Simulation summary

With DFT (LDA), we obtain for the (110) surface plane of NiSe4Y5 (space group I4/m, tetragonal) (12.6 Å film) a theoretical electronic band gap of 0.0 eV. Calculations on the (001) surface plane of Br4FeTl (space group Pnna, orthorhombic) (5.1 Å film) with HISS (remark: not the ground state) yield a theoretical electronic band gap of 3.6 eV. Calculations on AlSn3Sr2Zn4 (space group P-4m2, tetragonal) with DFT-HSE06 yield a theoretical electronic band gap of 0.0 eV. With r2SCAN+SOC, we obtain for the (010) surface of Pd2In (space group Pnma) (6.3 Å film) a theoretical electronic band gap of 0.0 eV. With HSEsol, we obtain for the (010) surface plane of Co2Fe3Mn (space group Cmmm, orthorhombic) (11.9 Å film) a theoretical electronic band gap of 0.0 eV. With DFT-HSE06, we obtain for the (010) surface of GaAl4PAs4 (space group Imm2) (10.0 Å film) a theoretical electronic band gap of 1.5 eV. With DFT-HSE06, we obtain for BiGdO4 (space group P21/c, monoclinic) a theoretical electronic band gap of 2.0 eV. With DFT-HSE06, we obtain for OTeY (space group Cmce, orthorhombic) a theoretical electronic band gap of 0.0 eV. Calculations on ThPbI2Br4 (space group Cc) with MS1 yield a theoretical electronic band gap of 3.1 eV. Calculations on the (10-11) surface plane of Be2Zr (space group P6/mmm, hexagonal) (9.2 Å film) with HISS yield a theoretical electronic band gap of 0.0 eV. With PBE0, we obtain for AgKLiO4V (space group I-4, tetragonal) a theoretical electronic band gap of 4.9 eV. With DFT (LDA), we obtain for a (010)-oriented film of Ag3Pt (about 8 Å thick ({110} on the underlying cubic axes), with Cu for the outermost Ag) a theoretical electronic band gap of 0.0 eV. Calculations on AgBaMg2Si (space group Fmm2, orthorhombic) with DFT-HSE06 yield a theoretical electronic band gap of 0.0 eV. Calculations on the (110) surface plane of AlGa2Ni3 (space group P4/mmm, tetragonal) (8.1 Å film) with DFT-HSE06 yield a theoretical electronic band gap of 0.0 eV. With DFT-HSE06, we obtain for the (100) surface plane of InKTe2 (space group I4/mcm, tetragonal) (12.8 Å film) a theoretical electronic band gap of 2.1 eV. Calculations on the (001) surface plane of CoCr3 (space group Cmcm, orthorhombic) (4.0 Å film) with DFT-PBEsol (remark: doubtful) yield a theoretical electronic band gap of 0.0 eV. With DFT-HSE06, we obtain for Cd2S3Zn (space group Pmn21, orthorhombic) a theoretical electronic band gap of 2.3 eV. With PBEsol+DMFT, we obtain for Nb7S12 (space group C2/m) a theoretical electronic band gap of 0.0 eV. With DFT-HSE06, we obtain for the (010) surface plane of Mg2ScSn3 (space group Cmmm, orthorhombic) (14.3 Å film) a theoretical electronic band gap of 0.0 eV. With r2SCAN+D3(BJ)-ATM, we obtain for the (111) surface plane of BPd6Zn2 (space group Fm-3m, cubic) (13.7 Å film) a theoretical electronic band gap of 0.0 eV. With r2SCAN+rVV10, we obtain for the (100) surface of CrRu2 (space group Pnma) (7.7 Å film) a theoretical electronic band gap of 0.0 eV. Calculations on Al4Cu (space group R-3m, rhombohedral) with DFT-PBEsol yield a theoretical electronic band gap of 0.0 eV. With OFR2, we obtain for a two-dimensional structure of Au2F8Sn (space group P-1, triclinic) (2 layers) a theoretical electronic band gap of 1.6 eV. With DFT (LDA), we obtain for CdSTe3Zn3 (space group Amm2, orthorhombic) a theoretical electronic band gap of 0.8 eV.